According to RPBE ΔSCF on r2SCAN+rVV10 geometries, a surface Ti atom (bonded to 8 Si, and to I of the adsorbate; level with the adsorbate-free surface's top heavy atom; one of 2 alike) beside intact adsorbed SiH2I2 on clean C54-TiSi2(001) (0.64 nm⁻² coverage) (remark: its lab check passed, but had no case like this; the thin slab distorts; the surface is metastable, as it has a lower form; at best metastable, as a reacted form is lower) has a core-level Ti 2p3/2 binding-energy shift (relative to the substrate's own line) of 0.45 eV.
According to PBEsol ΔSCF on r2SCAN+rVV10 geometries, a surface Ti atom (bonded to 3 O, and to Cl of the adsorbate; 0.6 Å above the adsorbate-free surface's top heavy atom) beside adsorbed atomic Cl on TiN(111) with a complete O monolayer at the would-be N positions and 1/3 ML of H bound to O (1.08 nm⁻² coverage) (remark: its lab check passed, but had no case like this; an idealized termination; a bond of the surface opens) has a core-level Ti 2p3/2 binding-energy shift (relative to the substrate's own line) of 0.89 eV.
According to HSE06 ΔSCF on r2SCAN+rVV10 geometries, a Ti atom (in C6H18N3Ti; bonded to 3 N, and to O of the surface) of the adsorbed product of the step O-H* + Ti(NMe2)4 → O-Ti(NMe2)3* + HNMe2 on hydroxylated anatase TiO2(001) slab with 4.7 terminally bound OH per nm² of surface (0.78 nm⁻² coverage) (remark: its lab check passed, but had no case like this; the real surface's full reconstruction is left out; the product may have lower forms; less sure for a transition metal in a compound) has a core-level Ti 2p3/2 binding-energy shift (relative to the substrate's own line) of -2.85 eV.